| formula | symmetry | system | functional | remark | result |
|---|---|---|---|---|---|
| Ni2ZrSnO6 | R3 | antiferromagnetic order between adjacent (0001) planes | SCAN | doubtful: it includes the strain energy of another functional's geometry | energy relative to the ferromagnetic start -27.71 meV per Ni atom |
| Ca2Ni3P | R-3m | - | HSE06 | - | calculated band gap 0.00 eV |
| TaNb4Ru5 | P2/m | uniaxially strained by +0.8% along [001] | PBEsol | - | volume 15.5 Å³ per atom |
| C8H8N2O2 | C2/c | - | HSE06+D3(BJ) | without LO-TO splitting | top optical phonon 3329 cm⁻¹ |
| ScTi3N4 | P63/mmc | - | PBEsol | - | density 5.245 g/cm³; mean distance to the nearest neighbour 2.111 Å; lattice constant a 3.002 Å; lattice constant c 19.84 Å; mean distance from the Sc site to its 6 nearest neighbours 2.216 Å |
| NbRuCoAl | F-43m | - | PBEsol | without LO-TO splitting | top optical phonon 313 cm⁻¹ |
| ZrSiC2 | P3m1 | - | PET-OMat-S (machine-learned potential) | without LO-TO splitting | top optical phonon 823 cm⁻¹ |
| InGaWO6 | P-31c | -1% uniaxial strain along [0001] | PBEsol | - | calculated band gap 2.57 eV |
| CeSn | Cmcm | lattice fixed to that of CeGa | TM | - | net moment 0.31 μB per atom |
| Sc3As2Se | P-3m1 | uniaxially strained by +0.5% along [11-20] | r2SCAN | - | reflectance at 589 nm 32.95 %; refractive index at 589 nm 3.099; extinction coefficient at 589 nm 1.298; refractive index at 193 nm 1.856; extinction coefficient at 193 nm 1.804 |
| Na5HCl4 | I4/mmm | - | PBE0 | - | calculated band gap 5.51 eV |
| Ca2ScBiSn2O9 | Cmmm | - | r2SCAN | - | onset of strong absorption (10 per μm) 3.374 eV; reflectance at 589 nm 15.87 %; refractive index at 589 nm 2.324; extinction coefficient at 589 nm 0.000; refractive index at 193 nm 2.148; extinction coefficient at 193 nm 0.931 |